Simulation summary

HSE06 with spin-orbit coupling run on Bi2PTe3IBr2 in P31m finished: Rashba character of the spin texture around the valence band maximum in HSE06 = 100 %